Simulation summary

Mg5Ga5Sn (P-6m2) by DFT-r2SCAN -> real part ε1 of the complex permittivity for 633 nm light -35, imaginary permittivity ε″ at 633 nm 33
CaPd6Al4 (P-6m2) by DFT-r2SCAN -> real part ε1 of the complex permittivity for 633 nm light -6.1, imaginary permittivity ε″ at 633 nm 14
Ag9In2Bi (P4/mmm) by DFT-r2SCAN -> real part ε1 of the complex permittivity for 633 nm light -17, imaginary permittivity ε″ at 633 nm 10
HfNiIrAl (F-43m) by DFT-r2SCAN -> real part ε1 of the complex permittivity for 633 nm light 6.1, imaginary permittivity ε″ at 633 nm 14
Y2NiCu (Amm2) by DFT-r2SCAN -> real part ε1 of the complex permittivity for 633 nm light -4.5, imaginary permittivity ε″ at 633 nm 16
Ba2MgPt4Sn3 (P-4m2) by DFT-r2SCAN -> real part ε1 of the complex permittivity for 633 nm light -4.9, imaginary permittivity ε″ at 633 nm 14
full-Heusler Mn2TiSi by DFT-r2SCAN -> real part ε1 of the complex permittivity for 633 nm light 21, imaginary permittivity ε″ at 633 nm 26
CsScCl3 (P63/mmc) by r2SCAN+rVV10 -> real part ε1 of the complex permittivity for 633 nm light 2.1, imaginary permittivity ε″ at 633 nm 0.24
Mn2ZnC (P63/mmc) by DFT-r2SCAN -> real part ε1 of the complex permittivity for 633 nm light 0.32, imaginary permittivity ε″ at 633 nm 21
BaPd6Ge4 (P-6m2) by DFT-r2SCAN -> real part ε1 of the complex permittivity for 633 nm light -0.81, imaginary permittivity ε″ at 633 nm 14
Ca8IrGa2 (C2/m) by DFT-r2SCAN -> real part ε1 of the complex permittivity for 633 nm light -4.3, imaginary permittivity ε″ at 633 nm 16
Ti2NbN3 (Immm) by DFT-r2SCAN -> real part ε1 of the complex permittivity for 633 nm light -16, imaginary permittivity ε″ at 633 nm 4.7
La4P3 (I-43d) by r2SCAN+rVV10 -> real part ε1 of the complex permittivity for 633 nm light 1.8, imaginary permittivity ε″ at 633 nm 8.4
Ba2Ag12Al5 (R-3m) by DFT-r2SCAN -> real part ε1 of the complex permittivity for 633 nm light -11, imaginary permittivity ε″ at 633 nm 14
Co3SnN (Fd-3m) by DFT-r2SCAN -> real part ε1 of the complex permittivity for 633 nm light 4.7, imaginary permittivity ε″ at 633 nm 22
Ba2Mg6CuZn (Fm-3m) by DFT-r2SCAN -> real part ε1 of the complex permittivity for 633 nm light -2.1, imaginary permittivity ε″ at 633 nm 21